Calculated properties

## YZr2Ga (001) surface (#63), 8.3 Å film
LDA results
work function: 3.61 eV

## PdNi4S8 (001) surface (#216), 14.2 Å film
WC results
work function: 5.31 eV

## beta-Nb2C (10-10) surface, 6.2 Å film
rev-vdW-DF2 results
work function: 3.92 eV

## AuO (110) surface (#14), 10.9 Å film
r2SCAN results
work function: 6.44 eV

## Fe3Ni2 (100) surface (#53), 4.0 Å film
r2SCAN results
work function: 4.69 eV

## Zr2Ta3Ge4 (010) surface (#14), 13.9 Å film
BEEF-vdW results
work function: 3.89 eV

## Ir (0001) surface (#194), 6.6 Å film
PBEsol results
work function: 5.80 eV
observed: Ir (fcc (A1), Fm-3m): work function = 5.4 eV

## TaPd2, (001) surface slab, about 12 Å thick, with Ni for the outermost Pd
HSE06 results
work function: 5.47 eV

## Mg4Sc3Ag (P4/mmm), (110) surface, 7.4 Å film
r2SCAN+SOC results
work function: 3.85 eV

## CoS2Cl2 (001) surface (#12), 7.0 Å film
PBEsol results
work function: 5.82 eV

## V3C (010) surface (#62), 9.8 Å film
r2SCAN+rVV10 results
work function: 4.13 eV

## Mg5Zn4 (I4/mmm), (100) surface, 17.5 Å film
r2SCAN+D3(BJ)-ATM results
work function: 3.64 eV

## Ca2IrZn6 (0001) surface (#164), 6.0 Å film
optPBE-vdW results
work function: 4.27 eV

## Ru2CoCuAl2 (101) surface (#123), 8.3 Å film
LDA results
work function: 4.26 eV

## Sc2Au4ZnGa (10-10) surface (#166), 4.0 Å film
r2SCAN results
work function: 3.97 eV

## PtAg (010) surface (#59), 11.8 Å film
rMS-RPBEl results
remark: doubtful: the cells may differ in a second way, such as a distortion that only some of them made, so their differences needn't come from the stated change
work function: 4.89 eV